First-principles data

With LAK + Boltzmann transport with a constant mean free path, we obtain for lithium zinc silicide (Li₂ZnSi) (P6₃/mmc, #194) (r2SCAN-relaxed structure) (remark: the same calculation in r2SCAN missed its lab check; so anisotropic that a polycrystal's value can lie far from the mean) an ordinary R_H at 295 K (H ∥ a, low-field limit, negative if electron-like) of -24.7 ×10⁻¹⁰ m³/C, a 295 K low-field ordinary Hall coefficient (B along c, electrons negative, holes positive) of 29.2 ×10⁻¹⁰ m³/C and an ordinary Hall coefficient R_0 in the weak-field limit at 295 K, averaged over directions (negative for electron-like carriers) of -6.71 ×10⁻¹⁰ m³/C.
Calculations on the Ca-Cu-Cd compound Ca₅Cu₂Cd (I4/mcm, #140) (r2SCAN-relaxed structure) with r2SCAN + Boltzmann transport with a constant relaxation time (remark: this method missed its lab check on Hall coefficients for a constant mean free path; a component's sign depends on the scattering that is assumed) yield an ordinary R_H at 295 K (H ∥ a, low-field limit, negative if electron-like) of -4.61 ×10⁻¹⁰ m³/C, a 295 K low-field ordinary Hall coefficient (B along c, electrons negative, holes positive) of -2.66 ×10⁻¹⁰ m³/C and an ordinary Hall coefficient R_0 in the weak-field limit at 295 K, averaged over directions (negative for electron-like carriers) of -3.96 ×10⁻¹⁰ m³/C.
With r2SCAN + Boltzmann transport with a constant mean free path, we obtain for the La-Au compound LaAu₂ (P6/mmm, #191) (r2SCAN-relaxed structure) (remark: this method missed its lab check; the lattice has imaginary phonons at 295 K in one or more functionals; the bands' parts of the mean Hall coefficient nearly cancel, so unequal scattering could change even its sign) an ordinary R_H at 295 K (H ∥ a, low-field limit, negative if electron-like) of 0.907 ×10⁻¹⁰ m³/C, a 295 K low-field ordinary Hall coefficient (B along c, electrons negative, holes positive) of 0.814 ×10⁻¹⁰ m³/C and an ordinary Hall coefficient R_0 in the weak-field limit at 295 K, averaged over directions (negative for electron-like carriers) of 0.876 ×10⁻¹⁰ m³/C.
With r2SCAN + Boltzmann transport with a constant mean free path, we obtain for chromium diphosphide (CrP₂) (C2/m, #12) (r2SCAN-relaxed structure, b < c < a) (remark: this method missed its lab check; a component's sign depends on the scattering that is assumed; the bands' parts of the mean Hall coefficient nearly cancel, so unequal scattering could change even its sign; so anisotropic that a polycrystal's value can lie far from the mean) an ordinary Hall coefficient R_0 in the weak-field limit at 295 K, averaged over directions (negative for electron-like carriers) of -0.138 ×10⁻¹⁰ m³/C.
Calculations on yttrium germanide (Y₅Ge₃) (P6₃/mcm, #193) (r2SCAN-relaxed structure) with r2SCAN + spin-orbit coupling + Boltzmann transport with a constant mean free path (remark: the same calculation in r2SCAN missed its lab check) yield an ordinary R_H at 295 K (H ∥ a, low-field limit, negative if electron-like) of -12.4 ×10⁻¹⁰ m³/C, a 295 K low-field ordinary Hall coefficient (B along c, electrons negative, holes positive) of -22.5 ×10⁻¹⁰ m³/C and an ordinary Hall coefficient R_0 in the weak-field limit at 295 K, averaged over directions (negative for electron-like carriers) of -15.8 ×10⁻¹⁰ m³/C.
With HSE06 + Boltzmann transport with a constant relaxation time, we obtain for the Y-Pd-In compound Y₅Pd₂In₄ (Pbam, #55) (after r2SCAN structural relaxation, unit cell with c < a < b) (remark: the same calculation in r2SCAN missed its lab check on Hall coefficients for a constant mean free path; a component's sign depends on the scattering that is assumed; so anisotropic that a polycrystal's value can lie far from the mean) an ordinary R_H at 295 K (H ∥ a, low-field limit, negative if electron-like) of -3.10 ×10⁻¹⁰ m³/C, a 295 K ordinary Hall coeff. (low field, B along b, − for electrons, + for holes) of 2.31 ×10⁻¹⁰ m³/C, a 295 K low-field ordinary Hall coefficient (B along c, electrons negative, holes positive) of 2.04 ×10⁻¹⁰ m³/C and an ordinary Hall coefficient R_0 in the weak-field limit at 295 K, averaged over directions (negative for electron-like carriers) of 0.416 ×10⁻¹⁰ m³/C.
Calculations on lanthanum rhodium silicide (La₂Rh₃Si₅) (Ibam, #72) (after r2SCAN structural relaxation, unit cell with c < a < b) with r2SCAN + Boltzmann transport with a constant relaxation time (remark: this method missed its lab check on Hall coefficients for a constant mean free path) yield an ordinary R_H at 295 K (H ∥ a, low-field limit, negative if electron-like) of -1.43 ×10⁻¹⁰ m³/C, a 295 K ordinary Hall coeff. (low field, B along b, − for electrons, + for holes) of -3.57 ×10⁻¹⁰ m³/C, a 295 K low-field ordinary Hall coefficient (B along c, electrons negative, holes positive) of -0.564 ×10⁻¹⁰ m³/C and an ordinary Hall coefficient R_0 in the weak-field limit at 295 K, averaged over directions (negative for electron-like carriers) of -1.85 ×10⁻¹⁰ m³/C.
Calculations on rocksalt scandium bismuthide (Fm3̄m, #225) (r2SCAN-relaxed structure) with r2SCAN + spin-orbit coupling + Boltzmann transport with a constant relaxation time (remark: the same calculation in r2SCAN missed its lab check on Hall coefficients for a constant mean free path; without dispersion, so weakly bound layers or chains may lie too far apart; the mean Hall coefficient's sign depends on the scattering that is assumed) yield a low-field ordinary Hall constant at 295 K (positive if hole-like) of 2.92 ×10⁻¹⁰ m³/C.
Calculations on InTaS2 (P-6m2) (r2SCAN structure) with r2SCAN + spin-orbit coupling + Boltzmann transport with a constant relaxation time (remark: the same calculation in r2SCAN missed its lab check on Hall coefficients for a constant mean free path; a component's sign depends on the scattering that is assumed; so anisotropic that a polycrystal's value can lie far from the mean) yield an ordinary R_H at 295 K (H ∥ a, low-field limit, negative if electron-like) of 3.49 ×10⁻¹⁰ m³/C, a 295 K low-field ordinary Hall coefficient (B along c, electrons negative, holes positive) of -0.255 ×10⁻¹⁰ m³/C and an ordinary Hall coefficient R_0 in the weak-field limit at 295 K, averaged over directions (negative for electron-like carriers) of 2.24 ×10⁻¹⁰ m³/C.
Calculations on the Ba-Sn compound BaSn₃ (P6₃/mmc, #194) (r2SCAN-relaxed structure) with LAK + Boltzmann transport with a constant relaxation time (remark: the same calculation in r2SCAN missed its lab check on Hall coefficients for a constant mean free path; so anisotropic that a polycrystal's value can lie far from the mean) yield an ordinary R_H at 295 K (H ∥ a, low-field limit, negative if electron-like) of -0.330 ×10⁻¹⁰ m³/C, a 295 K low-field ordinary Hall coefficient (B along c, electrons negative, holes positive) of -24.5 ×10⁻¹⁰ m³/C and an ordinary Hall coefficient R_0 in the weak-field limit at 295 K, averaged over directions (negative for electron-like carriers) of -8.40 ×10⁻¹⁰ m³/C.
With PBEsol + Boltzmann transport with a constant relaxation time, we obtain for rhodium boride (Rh₇B₃) (P6₃mc, #186) (r2SCAN-relaxed structure) (remark: the same calculation in r2SCAN missed its lab check on Hall coefficients for a constant mean free path) an ordinary R_H at 295 K (H ∥ a, low-field limit, negative if electron-like) of -1.10 ×10⁻¹⁰ m³/C, a 295 K low-field ordinary Hall coefficient (B along c, electrons negative, holes positive) of 3.35 ×10⁻¹⁰ m³/C and an ordinary Hall coefficient R_0 in the weak-field limit at 295 K, averaged over directions (negative for electron-like carriers) of 0.380 ×10⁻¹⁰ m³/C.
With PBEsol + Boltzmann transport with a constant mean free path, we obtain for hexagonal titanium diboride (r2SCAN-relaxed structure) (remark: the same calculation in r2SCAN missed its lab check) an ordinary R_H at 295 K (H ∥ a, low-field limit, negative if electron-like) of -23.2 ×10⁻¹⁰ m³/C, a 295 K low-field ordinary Hall coefficient (B along c, electrons negative, holes positive) of -15.2 ×10⁻¹⁰ m³/C and an ordinary Hall coefficient R_0 in the weak-field limit at 295 K, averaged over directions (negative for electron-like carriers) of -20.5 ×10⁻¹⁰ m³/C.
With PBEsol + Boltzmann transport with a constant relaxation time, we obtain for the Ru-Sn compound RuSn₂ (I4/mcm, #140) (r2SCAN-relaxed structure) (remark: the same calculation in r2SCAN missed its lab check on Hall coefficients for a constant mean free path; a component's sign depends on the scattering that is assumed) an ordinary R_H at 295 K (H ∥ a, low-field limit, negative if electron-like) of 1.70 ×10⁻¹⁰ m³/C, a 295 K low-field ordinary Hall coefficient (B along c, electrons negative, holes positive) of 0.850 ×10⁻¹⁰ m³/C and an ordinary Hall coefficient R_0 in the weak-field limit at 295 K, averaged over directions (negative for electron-like carriers) of 1.42 ×10⁻¹⁰ m³/C.
Calculations on La₄B₄Cl₅ (C2/m, #12) (r2SCAN-relaxed structure, b < c < a) with LAK + Boltzmann transport with a constant mean free path (remark: the same calculation in r2SCAN missed its lab check; may not be converged; so anisotropic that a polycrystal's value can lie far from the mean; numerically unsure, as it hardly conducts in one direction) yield an ordinary Hall coefficient R_0 in the weak-field limit at 295 K, averaged over directions (negative for electron-like carriers) of 174 ×10⁻¹⁰ m³/C.
Calculations on Nb3Rh (Pm-3n) (r2SCAN structure) with HSE06 + Boltzmann transport with a constant mean free path (remark: the same calculation in r2SCAN missed its lab check) yield a low-field ordinary Hall constant at 295 K (positive if hole-like) of 1.27 ×10⁻¹⁰ m³/C.
Calculations on the Y-Co-Al compound YCoAl₂ (Cmcm, #63) (at the r2SCAN equilibrium geometry, lattice constants ordered a < c < b) with r2SCAN + Boltzmann transport with a constant relaxation time (remark: this method missed its lab check on Hall coefficients for a constant mean free path) yield an ordinary R_H at 295 K (H ∥ a, low-field limit, negative if electron-like) of -1.78 ×10⁻¹⁰ m³/C, a 295 K ordinary Hall coeff. (low field, B along b, − for electrons, + for holes) of 2.38 ×10⁻¹⁰ m³/C, a 295 K low-field ordinary Hall coefficient (B along c, electrons negative, holes positive) of -1.35 ×10⁻¹⁰ m³/C and an ordinary Hall coefficient R_0 in the weak-field limit at 295 K, averaged over directions (negative for electron-like carriers) of -0.250 ×10⁻¹⁰ m³/C.
Calculations on C15 Laves phase TaV₂ (r2SCAN-relaxed structure) with PBEsol + Boltzmann transport with a constant relaxation time (remark: the same calculation in r2SCAN missed its lab check on Hall coefficients for a constant mean free path) yield a low-field ordinary Hall constant at 295 K (positive if hole-like) of 2.67 ×10⁻¹⁰ m³/C.
With r2SCAN + spin-orbit coupling + Boltzmann transport with a constant mean free path, we obtain for the Ca-Cu-In compound CaCuIn₂ (Cmcm, #63) (at the r2SCAN equilibrium geometry, lattice constants ordered a < c < b) (remark: the same calculation in r2SCAN missed its lab check) an ordinary R_H at 295 K (H ∥ a, low-field limit, negative if electron-like) of -3.79 ×10⁻¹⁰ m³/C, a 295 K ordinary Hall coeff. (low field, B along b, − for electrons, + for holes) of 3.32 ×10⁻¹⁰ m³/C, a 295 K low-field ordinary Hall coefficient (B along c, electrons negative, holes positive) of 2.51 ×10⁻¹⁰ m³/C and an ordinary Hall coefficient R_0 in the weak-field limit at 295 K, averaged over directions (negative for electron-like carriers) of 0.681 ×10⁻¹⁰ m³/C.
Calculations on Heusler Cu2TiIn (Fm-3m) (r2SCAN structure) with r2SCAN + Boltzmann transport with a constant relaxation time (remark: this method missed its lab check on Hall coefficients for a constant mean free path) yield a low-field ordinary Hall constant at 295 K (positive if hole-like) of -2.34 ×10⁻¹⁰ m³/C.
Calculations on rhenium boride (Re₃B) (Cmcm, #63) (at the r2SCAN equilibrium geometry, lattice constants ordered a < c < b) with HSE06 + Boltzmann transport with a constant mean free path (remark: the same calculation in r2SCAN missed its lab check; so anisotropic that a polycrystal's value can lie far from the mean) yield an ordinary R_H at 295 K (H ∥ a, low-field limit, negative if electron-like) of -2.43 ×10⁻¹⁰ m³/C, a 295 K ordinary Hall coeff. (low field, B along b, − for electrons, + for holes) of 0.124 ×10⁻¹⁰ m³/C, a 295 K low-field ordinary Hall coefficient (B along c, electrons negative, holes positive) of -1.54 ×10⁻¹⁰ m³/C and an ordinary Hall coefficient R_0 in the weak-field limit at 295 K, averaged over directions (negative for electron-like carriers) of -1.28 ×10⁻¹⁰ m³/C.
With HSE06 + Boltzmann transport with a constant relaxation time, we obtain for the Sr-Ir-In compound SrIrIn₂ (Cmcm, #63) (at the r2SCAN equilibrium geometry, lattice constants ordered a < c < b) (remark: the same calculation in r2SCAN missed its lab check on Hall coefficients for a constant mean free path; the mean Hall coefficient's sign depends on the scattering that is assumed; so anisotropic that a polycrystal's value can lie far from the mean) an ordinary R_H at 295 K (H ∥ a, low-field limit, negative if electron-like) of -2.79 ×10⁻¹⁰ m³/C, a 295 K ordinary Hall coeff. (low field, B along b, − for electrons, + for holes) of 1.93 ×10⁻¹⁰ m³/C, a 295 K low-field ordinary Hall coefficient (B along c, electrons negative, holes positive) of 1.57 ×10⁻¹⁰ m³/C and an ordinary Hall coefficient R_0 in the weak-field limit at 295 K, averaged over directions (negative for electron-like carriers) of 0.237 ×10⁻¹⁰ m³/C.
Calculations on η-Nb₃Ni₂Si (r2SCAN-relaxed structure) with PBEsol + Boltzmann transport with a constant relaxation time (remark: the same calculation in r2SCAN missed its lab check on Hall coefficients for a constant mean free path; may not be converged) yield a low-field ordinary Hall constant at 295 K (positive if hole-like) of -1.68 ×10⁻¹⁰ m³/C.
Calculations on the Ba-Ga-Sn compound Ba₅Ga₅Sn (P6̄m2, #187) (r2SCAN-relaxed structure) with r2SCAN + Boltzmann transport with a constant mean free path (remark: this method missed its lab check; may not be converged) yield an ordinary R_H at 295 K (H ∥ a, low-field limit, negative if electron-like) of 15.0 ×10⁻¹⁰ m³/C, a 295 K low-field ordinary Hall coefficient (B along c, electrons negative, holes positive) of -3.54 ×10⁻¹⁰ m³/C and an ordinary Hall coefficient R_0 in the weak-field limit at 295 K, averaged over directions (negative for electron-like carriers) of 8.80 ×10⁻¹⁰ m³/C.
Calculations on α-ThSi2-type LaSi2 (I41/amd) (r2SCAN structure) with HSE06 + Boltzmann transport with a constant mean free path (remark: the same calculation in r2SCAN missed its lab check) yield an ordinary R_H at 295 K (H ∥ a, low-field limit, negative if electron-like) of -2.40 ×10⁻¹⁰ m³/C, a 295 K low-field ordinary Hall coefficient (B along c, electrons negative, holes positive) of 2.15 ×10⁻¹⁰ m³/C and an ordinary Hall coefficient R_0 in the weak-field limit at 295 K, averaged over directions (negative for electron-like carriers) of -0.885 ×10⁻¹⁰ m³/C.